vanadium aluminum nitride (V2AlN) in R-3m, (11-20) face, film 4.3 angstroms in thickness; DFT (r2SCAN); work function: 3.93 eV